Calculated properties

Crystal  Symmetry  Functional  Result
Mg2Cd2HgTe5  R3m  DFT (PBEsol)  elastic stiffness c13 26.62 GPa; elastic stiffness c33 61.76 GPa; elastic stiffness c44 11.09 GPa; Poisson's ratio (Voigt–Reuss–Hill average) 0.351; polycrystalline longitudinal elastic wave velocity vl 3.220 km/s; speed of sound (shear waves, polycrystal) 1.544 km/s
MgZn2Sc2O6  R3m  DFT (PBEsol)  elastic stiffness c13 90.18 GPa; elastic stiffness c33 223.6 GPa; elastic stiffness c44 47.71 GPa; Poisson's ratio (Voigt–Reuss–Hill average) 0.341; polycrystalline longitudinal elastic wave velocity vl 7.179 km/s; speed of sound (shear waves, polycrystal) 3.524 km/s
CaRuPb2O6  R-3  DFT (PBEsol)  elastic stiffness c13 68.79 GPa; elastic stiffness c33 150.5 GPa; elastic stiffness c44 42.69 GPa; maximum spin magnetic moment on a single atom 0.823 μB; Poisson's ratio (Voigt–Reuss–Hill average) 0.325; polycrystalline longitudinal elastic wave velocity vl 4.470 km/s
MoIrGeSi  P4mm  DFT (PBEsol)  elastic stiffness c13 175.1 GPa; elastic stiffness c33 364.9 GPa; elastic stiffness c44 49.96 GPa; isotropically averaged Drude plasma energy 6.250 eV; in-plane Drude plasma frequency 6.497 eV; intraband plasma frequency ωp (E ∥ c) 5.724 eV
LiCd2AlSe4  I-42m  N12  elastic stiffness c13 36.95 GPa; elastic stiffness c33 55.24 GPa; elastic stiffness c44 25.74 GPa; Poisson's ratio (Voigt–Reuss–Hill average) 0.321; polycrystalline longitudinal elastic wave velocity vl 3.775 km/s; speed of sound (shear waves, polycrystal) 1.940 km/s
InBiCl6  P312  vdW-DF-cx  elastic stiffness c13 2.49 GPa; elastic stiffness c33 13.47 GPa; elastic stiffness c44 3.11 GPa; Poisson's ratio (Voigt–Reuss–Hill average) 0.303
HfGaAl2  I4/mmm  hybrid DFT (HSE06)  elastic stiffness c13 45.11 GPa; elastic stiffness c33 225.4 GPa; elastic stiffness c44 92.55 GPa; Poisson's ratio (Voigt–Reuss–Hill average) 0.188; polycrystalline longitudinal elastic wave velocity vl 5.629 km/s; speed of sound (shear waves, polycrystal) 3.490 km/s
Rh4Co  I4/m  DFT (PBEsol)  elastic stiffness c13 199.0 GPa; elastic stiffness c33 410.3 GPa; elastic stiffness c44 195.7 GPa; maximum spin magnetic moment on a single atom 1.555 μB; Poisson's ratio (Voigt–Reuss–Hill average) 0.260; polycrystalline longitudinal elastic wave velocity vl 6.296 km/s